DFT results

Task: estimate the PBE result for H substituting for O in OsO3 [Pm-3m] (1 in 24) (remark: doubtful).
Answer: density of states within about 0.4 eV of the Fermi energy 0.412 states/eV per atom

Q: What does PBE+D3(BJ) give for Cd5ZnO6 [No. 164]?
A: The computed energy of the lowest unoccupied state relative to the highest occupied state is 0.000 eV.

Task: estimate the PBE result for a neutral zinc self-interstitial (Zn_{i}) in 6H-ZnS [No. 186] (cell size N_atoms = 36).
Answer: computed largest energy gap near the Fermi level 1.300 eV and computed energy of the lowest unoccupied state relative to the highest occupied state 0.737 eV
Experimentally, undoped ZnS (6H, P63mc) has a band gap of 3.84 eV.

Task: estimate the PBE result for the (010) surface plane of double perovskite MgLa2TiO6 (d_slab = 5.7 Å).
Answer: electron affinity 1.9 eV

Task: estimate the rSCAN result for the (0001) surface plane of 4H-Au [No. 194] (d_slab = 16.7 Å).
Answer: vacuum work function 5.3 eV
Measurements on Au (Fm-3m) find a work function of 5.32 eV.

Q: What does MACE-MPA-0 (machine-learned potential) give for the (101) surface plane of Nb2WMo2 [No. 139] (d_slab = 6.3 Å)?
A: The E_surf is 2.9 J m⁻².

Q: What does r²SCAN give for Li3AlGa2S3Se3 [No. 8]?
A: The a is 6.277 angstrom, the b is 10.87 angstrom, the length of lattice vector c is 6.573 angstrom, the D_calc is 4.066 g/cc, the average nearest-neighbour interatomic distance is 2.525 angstrom and the lattice angle β of the conventional cell is 108.6 °.

Task: estimate the r²SCAN result for the (110) surface plane of MnCoAl2 [No. 123] (d_slab = 5.9 Å) (remark: doubtful).
Answer: vacuum work function 4.7 eV

Q: What does PBEsol give for oxygen replacing nitrogen (O_{N}) (site 2 of 4) in Hf3Nb5N8 [No. 25] (1/16 substitution)?
A: The substitution energy is -1.1 eV.

Task: estimate the PBE+D4 result for the (110) surface plane of NaC [No. 142] (d_slab = 7.2 Å).
Answer: IP 5.0 eV

Task: estimate the LDA result for the (001) surface of YN [Fm-3m] (12.1 Å film).
Answer: average nearest-neighbour interatomic distance 2.329 angstrom, film thickness (nucleus to nucleus) 9.506 angstrom and shortest interatomic contact 2.297 angstrom

Q: What does PBE+D3(BJ) give for Sn3PbO4 [No. 107]?
A: The G_H is 21.33 GPa, the Young's modulus (Voigt–Reuss–Hill average) is 54.26 GPa and the energy of mixing ΔE_mix (reference states: PbO and SnO, both in space group P4/nmm) is -10.55 meV per atom.

Q: What does r²SCAN give for the (001) surface of Ti2CrN3 [Immm] (13.2 Å film)?
A: The vacuum work function is 3.3 eV.

Task: estimate the LDA result for the (010) surface of Si2CGe [Cm] (6.8 Å film) (remark: doubtful: it includes the strain energy of another functional's geometry).
Answer: E_surf 1.3 J m⁻²

Task: estimate the r2SCAN+D3(BJ) result for a neutral potassium vacancy (V_{K}) in KNbO3 [No. 99] (cell size N_atoms = 30).
Answer: M_tot per cell 1 μ_B and maximum atom-resolved spin moment 0.114 μ_B

Q: What does PBE give for the (11-20) surface plane of Ti3Pt3Ge2Si [No. 156] (d_slab = 8.4 Å)?
A: The E_surf is 1.9 J m⁻².

Q: What does LDA give for ordered In0.6Al0.2Ga0.2As0.2Sb0.8 [No. 8]?
A: The computed band gap E_g is 0.0 eV.

Task: estimate the LDA result for the (10-10) surface plane of Zr2CN [No. 166] (d_slab = 4.7 Å).
Answer: vacuum work function 4.4 eV

Task: estimate the PBEsol result for TiIrSi2 [No. 26].
Answer: computed band gap E_g 0.0 eV

Task: estimate the PBEsol result for the (100) surface plane of Sc3CoC4 [No. 71] (d_slab = 3.4 Å).
Answer: density of states within about 0.2 eV of the Fermi energy 0.846 states/eV per atom

Q: What does PET-OMat-S (machine-learned potential) give for the (001) surface of MnP-type MoAs [Pnma] (12.8 Å film)?
A: The E_surf is 1.7 J m⁻².

Q: What does MACE-MPA-0 (machine-learned potential) give for YLu3O6 [No. 8]?
A: The mean atomic volume is 13 Å^3/atom.

Task: estimate the SevenNet-l3i5 (machine-learned potential) result for the (010) surface plane of MnP-type PtSi (d_slab = 7.2 Å).
Answer: E_surf 1.2 J m⁻²

Q: What does PBEsol give for the (100) surface of orthorhombic OsB2 [Pmmn] (5.7 Å film)?
A: The density of states within about 0.2 eV of the Fermi energy is 0.340 states/eV per atom.